Calculated properties

Formula & Symmetry & System & Theory & Remark & Result \\
\hline
SiCl$_4$ on fluorinated r-SnO$_2$(110) with terminal and bridging F densities of 4.7 and 4.7 nm⁻² & - & coverage 0.78 per nm², reacted: split into SiFCl3 (with F from the surface, unbound) and Cl (on Sn), 1 Si-Cl bond opened & r2SCAN+rVV10 & not checked against measurements; depends on the slab's thickness; other products may be lower & adsorption energy of the reacted state relative to the gas-phase molecule (negative if exothermic) -1.22 eV \\
Au substitutional at the S site of freestanding single-layer 1T-SnS$_2$ & - & - & HSE06 hybrid DFT & depends on the cell's size; such values missed their lab check & acceptor ionization energy (1-/0) 2.55 eV; trap depth E$_c$ − E$_t$ (1-/0) -0.02 eV; ε(0/-1) vs. vacuum -4.89 eV \\
amorphous oxide of In and Ga in the atomic ratio 3:1 & - & O atom (neighbours Ga at 1.81 Å (which has 4 O), Ga at 1.99 Å (5 O), In at 2.10 Å (6 O)), defect-free, melt-quenched sample 2, broadened by 1 eV, energy scale aligned to the experimental peak of ZnO & r2SCAN with half a core hole & not checked against measurements; a learned potential made the glass & O K-edge absorption cross section at the 1st of 3 peaks 0.92 Mb; σ$_{peak}$ (O K-edge, 2nd of 3 peaks) 0.88 Mb; oxygen K-edge X-ray absorption cross section at peak 3 of 3 0.99 Mb \\
Al–O bond cleavage in AlF$_2$(H$_2$O)-OAl(OH)$_2$(H$_2$O) (a cluster model of Al$_2$O$_3$) by H$_3$PO$_4$ in aqueous solution & - & 3 extra explicit H2O, [etchant] = 1 M, incoming ligand coordinates to the metal first & ωB97M-V/C-PCM//B3LYP-D4 & this method missed its lab check; the metal has fewer neighbors than in many solids, so may react far more easily than its film; the metal may hold too few waters; ωB97M-V's barriers on metals are below measured ones; forms with a further bridge, which can be much lower, were left out & Gibbs free energy barrier at 25 °C (largest rise from the reactants or any preceding minimum) 31.6 kJ mol⁻¹; common logarithm of the transition-state theory (TST) rate per bond per second in 1 molar etchant at 25 °C 7.2 \\
amorphous 3:2:1 indium-gallium-zinc oxide & - & random atom, free of defects & HSE06 ΔSCF on r2SCAN geometries & not checked against measurements; a learned potential made the glass & Ga 2p BE shift vs. the defect-free film's Ga mean (average of 4 sites) 0.19 eV; lowest of 4 site-resolved gallium 2p binding-energy shifts, with the gallium mean in the defect-free film taken as zero -0.05 eV; E$_b$(Ga 2p, highest of 4 sites) − E$_b$(Ga 2p, defect-free film mean) 0.78 eV; Ga 2p binding energy shift scatter (1σ, 4 sites) 0.40 eV; In 3d BE shift vs. the defect-free film's In mean (average of 4 sites) 0.13 eV; lowest of 4 site-resolved indium 3d binding-energy shifts, with the indium mean in the defect-free film taken as zero -0.11 eV \\
gaseous MoCl(NCMe) & - & name: (acetonitrile)chloromolybdenum & binary-encounter-Bethe (BEB) theory on Hartree-Fock orbitals with an ωB97M-V threshold & not checked against measurements; Hartree-Fock's electronic state may differ from DFT's; a ground state's spin is unsure & total ionization cross section at an incident electron energy of 8 eV 0.189 Å²; total ionization cross section at an incident electron energy of 10 eV 0.829 Å²; total ionization cross section at an incident electron energy of 12 eV 2.09 Å²; total ionization cross section at an incident electron energy of 15 eV 4.22 Å²; total ionization cross section at an incident electron energy of 20 eV 7.38 Å²; total ionization cross section at an incident electron energy of 30 eV 11.7 Å² \\
amorphous In-Ga oxide (In:Ga = 1:5) & - & O atom (of a hydroxyl; neighbours Ga at 1.86 Å (which has 4 O), Ga at 1.96 Å (5 O); H at 0.982 Å; 0.98 Å from the defect) at interstitial H (charge +1; as a hydroxyl; nearest metals Ga at 2.3 Å, Ga at 2.4 Å, Ga at 2.5 Å, Ga at 2.8 Å and Ga at 3.4 Å) & r2SCAN ΔSCF & a learned potential made the glass; includes a lasting rearrangement of the glass; without the cell's charged background, about 0.2 eV higher per unit of positive charge & O 1s BE shift vs. mean O BE of the defect-free film 1.36 eV \\
amorphous Al$_2$O$_3$ with 7.2×10¹⁴ OH/cm² & - & reaction OH* + OctPO3H2 → C8H18O3P* + H2O (OctPO3H2 = octylphosphonic acid), in-plane cell area 2.22 nm² & r2SCAN+rVV10 & not checked against measurements; one patch of a glass that a learned potential made; other bonds change too; the path is probably at a poor site; the slab has a lower form & E(adsorbed products) − E(separated reactants) -1.76 eV; overall energy change of reaction from isolated reactants to isolated products -1.19 eV; product desorption energy 0.57 eV \\
vacancy-compensated Mg-doped Pca2₁ ZrO$_2$, Mg on 3.12% of cation sites and vacancies on 1.56% of O sites & - & (001)-oriented film, ε = -1% (biaxial), one Zr$_{31}$MgO$_{63}$ special quasirandom structure, monodomain, x1 along the long cell axis, x3 along P referenced to fluorite & DFT-LDA & not checked against measurements & elastic tensor component C$_{11}$ 409 GPa; elastic tensor component C$_{22}$ 388 GPa; elastic tensor component C$_{33}$ 393 GPa; elastic tensor component C$_{23}$ 142 GPa; elastic tensor component C$_{13}$ 138 GPa; elastic tensor component C$_{12}$ 184 GPa \\
AlN(0001) with three NH$_2$ and one NH$_3$ per four surface Al atoms & - & bis(acetylacetonato)dicarbonylruthenium adsorbed, in-plane cell area 1.00 nm² & transition-state theory on optB88-vdW//r2SCAN+rVV10 & not checked against measurements; crowded by its periodic images; the polar slab has an unscreened field & Arrhenius parameter E$_a$ of molecular desorption at 250 °C 0.84 eV; base-10 logarithm of the rate constant for desorption of the intact molecule in s⁻¹ at 150 °C 9.1; base-10 logarithm of the rate constant for desorption of the intact molecule in s⁻¹ at 250 °C 11.1; base-10 logarithm of the rate constant for desorption of the intact molecule in s⁻¹ at 350 °C 12.4 \\
CrB-type calcium monosilicide & - & r2SCAN-relaxed structure, c < a < b & PBEsol + Boltzmann transport with a constant mean free path & the same calculation in r2SCAN missed its lab check; the mean Hall coefficient's sign depends on the scattering that is assumed; so anisotropic that a polycrystal's value can lie far from the mean & ordinary Hall coefficient R$_0$ at 295 K in a weak field parallel to a (negative for electron-like carriers) -12.2 ×10⁻¹⁰ m³/C; low-field Hall coefficient R$_0$ for H ∥ b at T = 295 K 4.26 ×10⁻¹⁰ m³/C; normal Hall coefficient at 295 K in a weak magnetic field parallel to c (negative for n-type conduction) -0.096 ×10⁻¹⁰ m³/C; 295 K ordinary Hall coeff. (low field, avg. over directions, − for electrons, + for holes) -2.68 ×10⁻¹⁰ m³/C \\
Fe (single atom) / free-standing pristine 1L 1T-TiS$_2$ & - & relaxed adsorption geometry & r2SCAN+rVV10 & - & net Bader charge of Fe 0.77 e; Hirshfeld-partitioned spin magnetization on Fe 2.80 μ_B; net magnetic moment (spin) 2 μ_B; shortest Fe–S interatomic distance 2.17 Å; shortest Fe–Ti interatomic distance 2.77 Å \\
alpha-quartz SiO2 & P3221 & S on O's site next to interstitial O, charge 0, C1 symmetry & PBEsol at r2SCAN's lattice & - & bond length r(O–Si) in the defect centre 1.640 Å \\
Pca2_1 HfO$_2$ (101) slab in vacuum (8 cation layers) & - & polar axis [001], HCl-covered surfaces (1 HCl/36 Å² each) & r2SCAN+rVV10 & not checked against measurements; it may have no barrier to the lower form; only metastable & CN_eff (cation layer 7 from the polarization's positive face) 6.2; CN_eff (cation layer 8 from the polarization's positive face) 5.5 \\
reaction NbCp(CO)4* + H* → Nb(CO)4* + CpH* on Si-terminated NbSi2(10-12) & - & - & rev-vdW-DF2 & this method missed its lab check; the saddle is only one stage's, and another may be higher; the barrier may be far too high, as the path may not begin at the reactant's lowest pose; DFT didn't follow the whole path & activation energy relative to the separately adsorbed reactants 1.93 eV \\
hafnium orthosilicate & #141 & Si-site vacancy, net spin moment: 4 μB for charge +2, 3 μB for charge +1, metastable defect configuration for charge +1 & HISS & the same atoms are lower as another defect & total mass-weighted distortion ΔQ (+2/+1) 3.37 amu^½ Å; max. atomic displacement, +2/+1 0.18 Å \\